Calculated properties

* monoclinic Cd4SO3 [Cm]: vdW-DF-cx (remark: doubtful: it includes the strain energy of another functional's geometry) ΔE_mix vs. P63mc CdS and P63mc CdO 50.00 meV/atom